DFT results

According to DFT-r2SCAN, Sr4Ru2TeO12 (space group #12) has a theoretical density of 5.90 g cm⁻³, an energy relative to competing phases of 28 meV per atom and an atomization energy per atom of 5.06 eV atom⁻¹.